Calculated properties

Task: estimate the r2SCAN+rVV10+SOC result for monoclinic ordered PbSnSe0.5Te1.5 (C2/m, No. 12) (remark: doubtful: it includes the strain energy of another functional's geometry).
Answer: formation energy -0.4 eV per atom

Task: estimate the PET-MAD-S 1.6 (machine-learned potential) result for tetragonal Ru2Ge3.
Answer: formation energy -0.3 eV per atom

Task: estimate the r2SCAN result for Zn6TeS5 (P31m).
Answer: formation energy -0.9 eV per atom

Task: estimate the r2SCAN result for La3ScLu4S12 (Pm).
Answer: formation energy -2.4 eV per atom

Task: estimate the PET-OMAD-S (machine-learned potential) result for hexagonal Sc3PdAl3Si2 (P-62m, No. 189).
Answer: formation energy -0.8 eV per atom

Task: estimate the PBEsol result for tetragonal BaCu2InS4 (I-42m, No. 121).
Answer: formation energy -0.8 eV per atom

Task: estimate the PBEsol+D3(BJ) result for RbCu2I3 (Pnma) (remark: doubtful: it includes the strain energy of another functional's geometry).
Answer: formation energy -0.8 eV per atom

Task: estimate the HSE06 result for tetragonal HfVAu4 (P4/mmm, No. 123) (remark: doubtful: it includes the strain energy of another functional's geometry).
Answer: formation energy -0.4 eV per atom

Task: estimate the PBEsol result for Pd6Ga8Al (R-3).
Answer: formation energy -0.6 eV per atom

Q: What does MS1 give for rhombohedral Mg3Zr2 (R-3m, No. 166) (remark: doubtful: it includes the strain energy of another functional's geometry)?
A: The formation energy is 0.0 eV per atom.

Q: What does r2SCAN+rVV10 give for a sheet of VSnPt2Se8 (C2/m) (1 layer) (remark: doubtful: it includes the strain energy of another functional's geometry)?
A: The formation energy is -0.4 eV per atom.

Task: estimate the r2SCAN+rVV10 result for tetragonal Sr3Co2O4Cl2 (I4/mmm, No. 139) (remark: doubtful: it includes the strain energy of another functional's geometry).
Answer: formation energy -2.3 eV per atom

Q: What does PBEsol give for monoclinic RhCoRu2Ni2 (Cm, No. 8) (remark: doubtful: it relaxed to a cell whose proportions differ from the given one's by over 8%)?
A: The formation energy is 0.1 eV per atom.

Q: What does HSE06 give for hexagonal V4AuC2S (P-6m2, No. 187) (remark: doubtful: it includes the strain energy of another functional's geometry)?
A: The formation energy is -0.7 eV per atom.

Q: What does r2SCAN give for hexagonal Hf6Si2P (P-62m, No. 189)?
A: The formation energy is -0.9 eV per atom.

Q: What does OFR2 give for orthorhombic Ti2WAl9 (Fmmm, No. 69) (remark: doubtful: it includes the strain energy of another functional's geometry)?
A: The formation energy is -0.4 eV per atom.